DFT results

* monoclinic CoGeO3 [C2/c, #15]: r2SCAN+U 1D u_rms(Co) at 0 K 0.041 angstrom, 1D u_rms(Ge) at 0 K 0.035 angstrom, 1D u_rms(O) at 0 K 0.054 angstrom
* orthorhombic Al2MnO4 [Imma, #74]: r2SCAN+U 1D u_rms(Mn) at 0 K 0.040 angstrom, 1D u_rms(Al) at 0 K 0.043 angstrom, 1D u_rms(O) at 0 K 0.051 angstrom
* cubic Mg6SiO8 [Fm-3m, #225]: r2SCAN 1D u_rms(Mg) at 0 K 0.047 angstrom, 1D u_rms(Si) at 0 K 0.039 angstrom, 1D u_rms(O) at 0 K 0.049 angstrom
* hexagonal Ag2Ba2AsP [P-6m2, #187]: r2SCAN+rVV10 1D u_rms(Ba) at 0 K 0.039 angstrom, 1D u_rms(Ag) at 0 K 0.043 angstrom, 1D u_rms(As) at 0 K 0.045 angstrom, 1D u_rms(P) at 0 K 0.056 angstrom
* cubic GaVFe2 [Fm-3m, #225]: r2SCAN 1D u_rms(Fe) at 0 K 0.039 angstrom, 1D u_rms(V) at 0 K 0.040 angstrom, 1D u_rms(Ga) at 0 K 0.038 angstrom
* orthorhombic Bi3RbS5 [Pnma, #62]: r2SCAN+rVV10 1D u_rms(Rb) at 0 K 0.060 angstrom, 1D u_rms(Bi) at 0 K 0.038 angstrom, 1D u_rms(S) at 0 K 0.057 angstrom
* hexagonal NiYP [P6_3/mmc, #194]: r2SCAN 1D u_rms(Y) at 0 K 0.038 angstrom, 1D u_rms(Ni) at 0 K 0.042 angstrom, 1D u_rms(P) at 0 K 0.046 angstrom
* tetragonal Fe7Mn [I4/mmm, #139]: r2SCAN 1D u_rms(Mn) at 0 K 0.043 angstrom, 1D u_rms(Fe) at 0 K 0.041 angstrom
* tetragonal HfFeSbO6 [P4_2nm, #102]: r2SCAN+U 1D u_rms(Fe) at 0 K 0.039 angstrom, 1D u_rms(Hf) at 0 K 0.028 angstrom, 1D u_rms(Sb) at 0 K 0.028 angstrom, 1D u_rms(O) at 0 K 0.053 angstrom
* K3PtH5 [P4/mbm]: r2SCAN 1D u_rms(K) at 0 K 0.069 angstrom, 1D u_rms(Pt) at 0 K 0.041 angstrom, 1D u_rms(H) at 0 K 0.165 angstrom
* triclinic Nb2CoS6 [P-1, #2]: r2SCAN+rVV10 1D u_rms(Co) at 0 K 0.047 angstrom, 1D u_rms(Nb) at 0 K 0.036 angstrom, 1D u_rms(S) at 0 K 0.049 angstrom
* orthorhombic MnCa2As2 [Ibam, #72]: r2SCAN 1D u_rms(Ca) at 0 K 0.054 angstrom, 1D u_rms(Mn) at 0 K 0.046 angstrom, 1D u_rms(As) at 0 K 0.044 angstrom
* monoclinic TaScCa2O6 [P2_1/c, #14]: r2SCAN 1D u_rms(Ca) at 0 K 0.049 angstrom, 1D u_rms(Sc) at 0 K 0.039 angstrom, 1D u_rms(Ta) at 0 K 0.027 angstrom, 1D u_rms(O) at 0 K 0.057 angstrom
* LiBa4Sb3O12 [Im-3m]: r2SCAN 1D u_rms(Li) at 0 K 0.112 angstrom, 1D u_rms(Ba) at 0 K 0.036 angstrom, 1D u_rms(Sb) at 0 K 0.028 angstrom, 1D u_rms(O) at 0 K 0.060 angstrom
* hexagonal PrCoC6N6 [P6_3/mmc, #194]: r2SCAN 1D u_rms(Pr) at 0 K 0.035 angstrom, 1D u_rms(Co) at 0 K 0.040 angstrom, 1D u_rms(C) at 0 K 0.067 angstrom, 1D u_rms(N) at 0 K 0.086 angstrom
* monoclinic MoHfO4 [C2/m, #12]: r2SCAN+U 1D u_rms(Hf) at 0 K 0.029 angstrom, 1D u_rms(Mo) at 0 K 0.030 angstrom, 1D u_rms(O) at 0 K 0.054 angstrom
* AgPdInO4 [Imma]: r2SCAN 1D u_rms(Ag) at 0 K 0.044 angstrom, 1D u_rms(Pd) at 0 K 0.030 angstrom, 1D u_rms(In) at 0 K 0.035 angstrom, 1D u_rms(O) at 0 K 0.053 angstrom
* hexagonal Ir5B4 [P6_3/mmc, #194]: r2SCAN 1D u_rms(Ir) at 0 K 0.027 angstrom, 1D u_rms(B) at 0 K 0.065 angstrom
* tetragonal BaS2 [I4/mcm, #140]: r2SCAN+rVV10 1D u_rms(Ba) at 0 K 0.040 angstrom, 1D u_rms(S) at 0 K 0.058 angstrom
* C15 Co2Nb [Fd-3m, #227]: r2SCAN 1D u_rms(Nb) at 0 K 0.038 angstrom, 1D u_rms(Co) at 0 K 0.038 angstrom
* tetragonal In3AgP2Se2 [P-4m2, #115]: r2SCAN+rVV10 1D u_rms(Ag) at 0 K 0.059 angstrom, 1D u_rms(In) at 0 K 0.042 angstrom, 1D u_rms(P) at 0 K 0.050 angstrom, 1D u_rms(Se) at 0 K 0.047 angstrom
* Mn3TiO8 [P63mc]: r2SCAN+U 1D u_rms(Mn) at 0 K 0.035 angstrom, 1D u_rms(Ti) at 0 K 0.039 angstrom, 1D u_rms(O) at 0 K 0.051 angstrom
* tetragonal In2GeTe [I-42d, #122]: r2SCAN+rVV10 1D u_rms(In) at 0 K 0.045 angstrom, 1D u_rms(Ge) at 0 K 0.046 angstrom, 1D u_rms(Te) at 0 K 0.041 angstrom
* monoclinic Na3BO3 [P2_1/c, #14]: r2SCAN 1D u_rms(Na) at 0 K 0.064 angstrom, 1D u_rms(B) at 0 K 0.055 angstrom, 1D u_rms(O) at 0 K 0.064 angstrom